formula & space group & system & method & remark & carbon–carbon bond distance (shortest in the defect centre) [Å] \\
\hline
4H-SiC & P6_3mc, hexagonal & Si-site Mg complexed with a C-on-Si antisite defect, 4H, q = 0, point group C1 (approximately Cs) & RPBE at r²SCAN's lattice & the ground state's spin is unsure & 1.431 \\